Calculated properties

compound	space group	system	method	remark	substitutional energy [eV]
BaYCuNiO5	P4mm	Ag substituting for Cu, 1 in 4	GGA-PBEsol	doubtful	1.72
InNi2La	#51	Pb atom occupying an In lattice site (Pb(In)), 1 out of 8	r2SCAN+rVV10	-	0.19
Zr3SiN	#63	Ge atom occupying a Si lattice site (Ge(Si)), 1 out of 6	SevenNet-l3i5 (machine-learned potential)	-	0.08
SnGa2MgAs4	#121	Cd atom occupying a Ga lattice site (Cd(Ga)), 1 out of 10	r²SCAN	doubtful	1.01
Pb2GaLiO6	#162	Sb atom occupying a Pb lattice site (Sb(Pb)), 1 out of 6	r²SCAN	doubtful: it includes the strain energy of another functional's geometry	-3.08
Pb7S2Se5	#12	P atom occupying a S lattice site (P(S)), 1 out of 6	r2SCAN+SOC	doubtful: it includes the strain energy of another functional's geometry	1.79
Al3In5P7As	#160	Sn atom occupying a P lattice site (Sn(P)) (site 6 of 7), 1 out of 28	r²SCAN	-	1.98
Y2SrS3	#164	Se atom occupying a S lattice site (Se(S)) (next to 6 Y), 1 out of 12	LDA	doubtful: it includes the strain energy of another functional's geometry	1.01